The reaction [C3H5O]* + Ru(tmm)(CO)3 → [C3H5O]Ru(tmm)(CO)2* + CO (Ru(tmm)(CO)3 = tricarbonyl(trimethylenemethane)ruthenium) at a full inhibitor layer of acetone (bound by acetone → C3H5O* + ½ H2; 4.4 per nm²), less one molecule per cell, on bare Ru(0001) (1.57 nm² cell, gas at 10 Pa) was studied in transition-state theory on rev-vdW-DF2//r2SCAN+rVV10 (remark: not checked against measurements; a lower path may exist; a product has no bond to the surface, and might desorb; from a constrained structure, not a true saddle; the product can fall back, so it assumes a further step that takes 1 s; the top may be a constrained point on the way into the layer; with estimated vibrations), where its log10(r<sub>net</sub> / s⁻¹) per site at 150 °C, competing reactions neglected equals -12.2, its log10(r<sub>net</sub> / s⁻¹) per site at 250 °C, competing reactions neglected equals -12.4 and its log10(r<sub>net</sub> / s⁻¹) per site at 350 °C, competing reactions neglected equals -10.7.